DFT results

## Al4AuPdY2(010) surface in #38, film thickness 8.7 Å
r²SCAN+rVV10 results
density of electronic states g(E) within roughly 0.2 eV on either side of the Fermi level: 0.469 states/eV per atom

## AgAuMgSr in #160
DFT-r2SCAN results
density of electronic states g(E) within roughly 0.2 eV on either side of the Fermi level: 0.431 states/eV per atom
average Fermi velocity: 7.796 10⁵ m/s

## Hf2Nb3C2N3 in C2/m
DFT-HSE06 results
density of electronic states g(E) within roughly 0.2 eV on either side of the Fermi level: 0.287 states/eV per atom

## PtCaGeSi2(100) surface in #107, film thickness 12.8 Å
MGGAC results
density of electronic states g(E) within roughly 0.2 eV on either side of the Fermi level: 0.310 states/eV per atom

## Al2InNi3(110) surface in #123, film thickness 8.3 Å
r²SCAN+rVV10 results
density of electronic states g(E) within roughly 0.2 eV on either side of the Fermi level: 0.462 states/eV per atom

## Ni2Mo(001) surface in #63, film thickness 10.4 Å
DFT-r2SCAN results
density of electronic states g(E) within roughly 0.2 eV on either side of the Fermi level: 0.737 states/eV per atom

## titanium(11-20) surface in #166, film thickness 7.2 Å
optB86b-vdW results
density of electronic states g(E) within roughly 0.2 eV on either side of the Fermi level: 1.514 states/eV per atom

## Zr3MoRu2Si3 in Amm2
DFT-r2SCAN results
density of electronic states g(E) within roughly 0.2 eV on either side of the Fermi level: 0.323 states/eV per atom

## Ga4Y(100) surface in #74, film thickness 8.8 Å
r²SCAN+SOC results
remark: doubtful
density of electronic states g(E) within roughly 0.2 eV on either side of the Fermi level: 0.375 states/eV per atom

## chromium monoboride(100) surface in #63, film thickness 8.7 Å
DFT (LDA) results
density of electronic states g(E) within roughly 0.2 eV on either side of the Fermi level: 0.801 states/eV per atom

## Ni2PtGe4(0001) surface in #166, film thickness 16.9 Å
DFT-PBEsol results
density of electronic states g(E) within roughly 0.2 eV on either side of the Fermi level: 0.358 states/eV per atom

## Ni2CoMoSi5 in #44
DFT-PBEsol results
density of electronic states g(E) within roughly 0.2 eV on either side of the Fermi level: 0.546 states/eV per atom

## Fe5WSi4 in P4/mmm, (110) surface, 5.8 Å film
DFT-PBEsol results
density of electronic states g(E) within roughly 0.2 eV on either side of the Fermi level: 0.947 states/eV per atom

## ZnIr4Fe(110) surface in #123, film thickness 7.6 Å
DFT-r2SCAN results
remark: not the ground state
density of electronic states g(E) within roughly 0.2 eV on either side of the Fermi level: 0.953 states/eV per atom
spin polarisation of the electronic states near the Fermi level: -3.08 %
largest local spin magnetic moment μ_spin: 3.359 Bohr magnetons

## NiPo in P63/mmc, (10-10) surface, 7.2 Å film
DFT-HSE06 results
remark: doubtful
density of electronic states g(E) within roughly 0.2 eV on either side of the Fermi level: 0.409 states/eV per atom

## V4InC2As in P-6m2, (11-20) surface, 7.6 Å film
BEEF-vdW results
density of electronic states g(E) within roughly 0.2 eV on either side of the Fermi level: 0.889 states/eV per atom

## FeSi-type AlPt
vdW-DF2 results
density of electronic states g(E) within roughly 0.2 eV on either side of the Fermi level: 0.230 states/eV per atom

## AuPd3(100) surface in #139, film thickness 9.8 Å
DFT-HSE06 results
density of electronic states g(E) within roughly 0.2 eV on either side of the Fermi level: 0.785 states/eV per atom

## Co3V(0001) surface in #166, film thickness 13.9 Å
DFT-PBEsol results
remark: doubtful
density of electronic states g(E) within roughly 0.2 eV on either side of the Fermi level: 1.004 states/eV per atom
spin polarisation of the electronic states near the Fermi level: -22.79 %
largest local spin magnetic moment μ_spin: 1.183 Bohr magnetons

## V5Sb4(110) surface in #87, film thickness 6.9 Å
r²SCAN+D3(BJ)+SOC results
density of electronic states g(E) within roughly 0.2 eV on either side of the Fermi level: 0.603 states/eV per atom

## Hf2TiTe6 in R-3, sheet, 1 layer
r²SCAN+D3(BJ) results
remark: doubtful: the k-mesh, or the interpolation on it, may be too coarse
density of electronic states g(E) within roughly 0.2 eV on either side of the Fermi level: 0.374 states/eV per atom

## Ru3Ti2Zr(110) surface in #123, film thickness 8.8 Å
GAM results
density of electronic states g(E) within roughly 0.2 eV on either side of the Fermi level: 0.765 states/eV per atom

## Cd3Zr(111) surface in #221, film thickness 12.5 Å
DFT (LDA) results
density of electronic states g(E) within roughly 0.2 eV on either side of the Fermi level: 0.898 states/eV per atom

## Ga3RhSc4, slab model of the (110) surface, t ≈ 9 Å, outermost Ga atoms replaced with In
DFT-r2SCAN results
density of electronic states g(E) within roughly 0.2 eV on either side of the Fermi level: 0.710 states/eV per atom